First-principles data

* Ag1 Au1 Ba1 Se4 Sn1 [C2]: r²SCAN+rVV10 and r²SCAN strongest infrared line 126 cm-1, strongest infrared line's intensity 140 km/mol, total infrared intensity 968 km/mol, highest polar longitudinal frequency 248 cm-1
* beta-Dy2B4O9: r2SCAN strongest infrared line 950 cm-1, strongest infrared line's intensity 1252 km/mol, total infrared intensity 13909 km/mol, highest polar longitudinal frequency 1439 cm-1
* Ag1 F6 Rh1 Zn1 [P-31c]: r2SCAN strongest infrared line 488 cm-1, strongest infrared line's intensity 717 km/mol, total infrared intensity 1784 km/mol, highest polar longitudinal frequency 551 cm-1
* Rb2 S5 Si2 [C2/c]: r²SCAN+rVV10 and r²SCAN strongest infrared line 525 cm-1, strongest infrared line's intensity 382 km/mol, total infrared intensity 2293 km/mol, highest polar longitudinal frequency 643 cm-1
* Ba1 Ca2 Sr1 Te4 [P2/m]: r²SCAN+rVV10 and r²SCAN strongest infrared line 119 cm-1, strongest infrared line's intensity 371 km/mol, total infrared intensity 1671 km/mol, highest polar longitudinal frequency 212 cm-1
* O7 Sb2 Te2 [C2/m]: r²SCAN+rVV10 and r²SCAN strongest infrared line 135 cm-1, strongest infrared line's intensity 1875 km/mol, total infrared intensity 10683 km/mol, highest polar longitudinal frequency 784 cm-1
* Rh2 Se4 Zn1 [Fd-3m]: r2SCAN strongest infrared line 271 cm-1, strongest infrared line's intensity 100 km/mol, total infrared intensity 262 km/mol, highest polar longitudinal frequency 272 cm-1
* Ca1 O6 Sr5 [C2/m]: r2SCAN strongest infrared line 213 cm-1, strongest infrared line's intensity 1936 km/mol, total infrared intensity 7698 km/mol, highest polar longitudinal frequency 488 cm-1
* Pt1 Rb2 S2 [Immm]: r²SCAN+rVV10 and r²SCAN strongest infrared line 305 cm-1, strongest infrared line's intensity 339 km/mol, total infrared intensity 594 km/mol, highest polar longitudinal frequency 335 cm-1
* Ca2 O6 Sb1 Y1 [R3]: r2SCAN strongest infrared line 368 cm-1, strongest infrared line's intensity 2397 km/mol, total infrared intensity 7923 km/mol, highest polar longitudinal frequency 728 cm-1
* Gd1 Ge1 K1 S4 [P21]: r²SCAN+rVV10 and HSE06 strongest infrared line 234 cm-1, strongest infrared line's intensity 272 km/mol, total infrared intensity 1863 km/mol, highest polar longitudinal frequency 447 cm-1
* CoMn2O4 [I41/amd]: r²SCAN+U and HSE06 strongest infrared line 501 cm-1, strongest infrared line's intensity 2672 km/mol, total infrared intensity 4799 km/mol, highest polar longitudinal frequency 721 cm-1